Task: estimate the rev-vdW-DF2 result for SiBrI3/t-MoSi2(112) (Si-terminated).
Answer: closest I(ads)–Si(surf) contact 3.00 Å, r(Br–Si) within the adsorbate 2.23 Å and d_max(Si-I) within the adsorbate 2.54 Å